DFT results

La$_2$Ir$_2$I (P6$_3$/mmc)
functional: PBE
bulk modulus K: 61 GPa

TiSiO$_4$ (F$\bar{4}$3m), F$\bar{4}$3m symmetry prior to optimization
functional: rigid-ion Morse (force field)
bulk modulus K: 109 GPa

ZnGeO$_3$ (C2/m)
functional: PBE
bulk modulus K: 140 GPa

h-BN (P63/mmc)
functional: GFN1-xTB (tight binding)
bulk modulus K: 127 GPa
measured: bulk modulus = 36.7 GPa (h-BN)